DFT results

| Formula | Space group | Case | Theory | Remark | Result |
|---|---|---|---|---|---|
| In-doped zinc-blende ZnO (4.17% of cation sites) with 2.08% compensating cation vacancies | - | zero external stress, random alloy modelled by one Zn₄₅In₂O₄₈ SQS | PBEsol | not checked against measurements | a-axis length 4.566 Å |
| a rearranged form of α-cristobalite SiO2(101) with NH2, after replacing 4.9 NH2 per nm² by Cl | - | 1.63 nm² cell | HSE06//r2SCAN+rVV10 | the surface is metastable, as it has a lower form | modification-induced vacuum level shift, measured against the potential deep inside the slab 2.13 eV |
| amorphous InGaZnO4 | - | O atom (neighbours Zn at 1.90 Å (which has 5 O), In at 2.04 Å (5 O), In at 2.19 Å (6 O)), defect-free, quenched sample 2, 1 eV broadening, energy scale calibrated to ZnO's measured peak | LAK with a full core hole on r2SCAN geometries | such values missed their lab check; a learned potential made the glass | O K-edge absorption threshold (taken at a cross-section of 0.25 Mb) 530.99 eV; E_centroid (O K-edge XAS, 528–548 eV) 538.34 eV; position of the 1st of 3 absorption peaks at the O K edge 533.2 eV; photon energy of O K-edge absorption peak 2 of 3 537.3 eV; O K-edge photoabsorption peak location (no. 3 of 3) 539.6 eV |
| 4H-SiC | P63mc | O on C's site next to O on C's site, 4H polytype, charge +2, on the C site with 4 Si at 1.88 to 1.90 Å, atom: O with 3 Si at 1.85 to 1.86 Å, part of the defect | HSE06 ΔSCF on r2SCAN geometries | such values missed their lab check | O 1s core-level binding energy shift relative to substitutional O on the C site in charge state +2 -0.39 eV |
| AlCu | C2/m, #12 | (111) slab, outer planes as cut: Al2/Cu2/Al2/Cu at depths of 0.0/0.4/0.7/1.5 Å, axes: 12.1 × 4.1 × 6.9 Å | optB88-vdW//rev-vdW-DF2 | not checked against measurements | E_vac − EF 4.44 eV |
| the reaction SiI4* → SiI3* + I* on Si-terminated tetragonal MoSi2(112) precovered with 7.3 Si per nm² | - | 1.24 nm² cell | r2SCAN+rVV10//rev-vdW-DF2 | the same calculation in rev-vdW-DF2 missed its lab check on clean surfaces' barriers; the search may have missed a lower arrangement of the layer | ETS − EIS, with the adsorbed reactant as initial state 0.55 eV; energy of the activated complex relative to the reactant in the gas phase -0.32 eV |
| reaction cyclo[C(CH3)CH2CH2CHCH]* → MeCpH* + H* on Pt(111) | - | MeCpH: 1-methylcyclopentadiene | r2SCAN+rVV10//rev-vdW-DF2 | not checked against measurements | energy of reaction with all species adsorbed separately -0.41 eV |
| clean NiAl(110) slab | - | C atom (bonded to O and Mo; one of 4 alike) of intact adsorbed Mo(CO)6, adsorbed at a surface density of 1.08 × 10¹⁴ per cm² | PBEsol ΔSCF on r2SCAN+rVV10 geometries | its lab check passed, but had no case like this; at best metastable, as a reacted form is lower | C 1s core-level binding energy relative to EF (calibrated against one experimental peak) 286.26 eV |
| Cu | Fm-3m | free-standing 1.14 nm thick (110) film, 9 atomic layers, 300 K, current along [001] | r2SCAN | not checked against measurements | Sharvin conductance per width GSh/W at a Fermi-level offset of -0.2 eV 13.9 G₀/nm; Sharvin conductance per width GSh/W at a Fermi-level offset of -0.1 eV 14.0 G₀/nm; Sharvin conductance per width GSh/W at a Fermi-level offset of +0.1 eV 14.2 G₀/nm; Sharvin conductance per width GSh/W at a Fermi-level offset of +0.2 eV 14.4 G₀/nm |
| polar Pca2₁ Hf₀.₅Zr₀.₅O₂ containing Yb on 12.5% of cation sites together with compensating O-site vacancies on 3.12% of O sites | - | unstressed, one Hf₁₄Zr₁₄Yb₄O₆₂ special quasi-random structure, single-domain, long axis labelled 1, positive 3 along the polarization relative to the fluorite parent phase | HSE06 | not checked against measurements; functionals disagree widely | piezoelectric charge coefficient (d33) -0.2 pm/V; effective piezoelectric coefficient d33,f of a clamped film along c -0.81 pm/V |
| Ti_3/hydroxylated α-Al₂O₃(0001) with 15.3 μ-OH per nm² | - | putative ground state, reactive adsorption included | PBEsol | the same calculation in r2SCAN+rVV10 missed its lab check; it reacts with the surface, and a lower structure may well be missing | energy gain per atom on clustering of isolated adatoms (positive if clustering is favorable) 3.94 eV; excess energy per atom relative to the bulk metal 0.38 eV; average energy per atom needed to remove all atoms of the cluster from the surface to vacuum as free atoms 5.45 eV |
| amorphous In-Ga-Zn-O (In:Ga:Zn = 4:2:3) | - | O atom (bonded to 2 In and 2 Zn at 1.94 to 2.28 Å), melt-quench model no. 1, without defects | LAK on r2SCAN geometries | such values missed their lab check; a learned potential made the glass | ¹⁷O NMR quadrupolar coupling parameter C_Q 1.63 MHz |
| gas-phase dissociation InMe2(NHtBu)⁺ → InMe(NHtBu) + CH3⁺ | - | - | ωB97M-V//ωB97X-D3(BJ) | not checked against measurements | ΔE_diss(0 K) 5.28 eV |
| polar orthorhombic (Pca21) ZrO2 with Al on 6.25% of the cation sites and compensating vacancies on 1.56% of the O sites | - | (001) film at 0% biaxial strain, one quasi-random Zr30Al2O63 cell, single domain, axis 1 the long one and 3 along the polarization as counted from fluorite | PBEsol | not checked against measurements | elastic tensor component C11 305 GPa; elastic tensor component C22 364 GPa; elastic tensor component C33 374 GPa; elastic tensor component C23 127 GPa; elastic tensor component C13 97 GPa; elastic tensor component C12 123 GPa |
| NbSi₂-on-NbSi₂(10-12) thermal ALD (Si-terminated starting surface, NbBr₅ pulse then SiH₄ pulse) | - | doses: 10 Pa for 2 s then 100 Pa for 10 s, with 5 s purges | a mean-field microkinetic model on optB88-vdW//rev-vdW-DF2 (worse than guessing on published processes) | this model missed its lab check; some by-products' volatility is assumed; saturation is unsure, as dense layers rebuild the surface; self-limited growth; the outcome rests on a by-product's vapour pressure, which is very unsure | net Nb GPC at 100 °C 1.2 atoms/nm²; net Si GPC at 100 °C 2.4 atoms/nm² |
| clean Ru(0001) surface | - | F atom (bonded to C) of intact adsorbed CF, adsorbed at a surface density of 0.99 × 10¹⁴ per cm² | RPBE ΔSCF on r2SCAN+rVV10 geometries | its lab check passed, but had no case like this | F 1s core-level binding energy relative to EF (calibrated against one experimental peak) 685.45 eV |